First-principles data

r2SCAN predicts that a 2D form of germanium monotelluride (+2% in-plane biaxial strain) has a conduction band minimum below the vacuum level of 3.48 eV.
optB86b-vdW predicts that a 2D form of HfTiS4 has a conduction band minimum below the vacuum level of 5.78 eV.
revPBE+D3(BJ) gives a 2D form of antimony tritelluride a conduction band minimum below the vacuum level of 3.92 eV.
HSE06 gives a sheet of GeBi2Te4 (+2% biaxial strain in its plane) (remark: doubtful) a conduction band minimum below the vacuum level of 5.09 eV.
LDA gives a sheet of WMoSe4 (+1.5% biaxial strain in its plane) a conduction band minimum below the vacuum level of 4.06 eV.
LDA predicts that a 2D form of indium monoselenide has a conduction band minimum below the vacuum level of 4.48 eV.
HSE06 predicts that a 2D form of CaCdCl4 (uniaxial ΔL/L0 = +1.5% along the in-plane direction orthogonal to a shortest lattice vector) has a conduction band minimum below the vacuum level of 3.52 eV.
PBE predicts that a sheet of Ge4NH4Cl (remark: doubtful) has a conduction band minimum below the vacuum level of 3.03 eV.
HSE06 predicts that a sheet of W2S3Se (+3% biaxial strain in its plane) (remark: doubtful) has a conduction band minimum below the vacuum level of 3.84 eV.
PBEsol gives a 2D form of MoSSe (-1% in-plane biaxial strain) (remark: doubtful) a conduction band minimum below the vacuum level of 3.58 eV.
HSE06@PBE gives a sheet of Ge2SeTe (+3% biaxial strain in its plane) a conduction band minimum below the vacuum level of 3.57 eV.
PBEsol gives a sheet of BiSbSe2Te (+1.5% biaxial strain in its plane) a conduction band minimum below the vacuum level of 4.97 eV.
optB86b-vdW gives a 2D form of HfZrS2Se2 a conduction band minimum below the vacuum level of 5.30 eV.
HSEsol gives a sheet of InBiSTe2 (remark: doubtful) a conduction band minimum below the vacuum level of 4.89 eV.
rSCAN predicts that a 2D form of W3Se5S (+0.5% in-plane biaxial strain) (remark: doubtful) has a conduction band minimum below the vacuum level of 3.55 eV.
PBEsol gives a 2D form of germanium monoselenide a conduction band minimum below the vacuum level of 3.44 eV.
rev-vdW-DF2 predicts that a 2D form of WSeTe (+2% in-plane biaxial strain) (remark: doubtful) has a conduction band minimum below the vacuum level of 4.28 eV.
WC predicts that a sheet of Ge2SSe (-2% biaxial strain in its plane) has a conduction band minimum below the vacuum level of 3.34 eV.
r2SCAN gives a sheet of As4P3I3 (+2% biaxial strain in its plane) (remark: doubtful) a conduction band minimum below the vacuum level of 5.32 eV.
PBEsol gives a sheet of PbCdBr4 (+1% biaxial strain in its plane) a conduction band minimum below the vacuum level of 3.77 eV.
PBEsol predicts that a 2D form of Zr2S3Se has a conduction band minimum below the vacuum level of 5.34 eV.
PBE gives a sheet of GeGaSbTe4 (+1.2% biaxial strain in its plane) (remark: doubtful) a conduction band minimum below the vacuum level of 5.01 eV.
LDA gives a 2D form of AuHO2 (uniaxial strain of +1.5% parallel to the shortest primitive vector, no Poisson relaxation) (remark: doubtful) a conduction band minimum below the vacuum level of 5.04 eV.
LDA predicts that a 2D form of GeSnSe4 has a conduction band minimum below the vacuum level of 5.76 eV.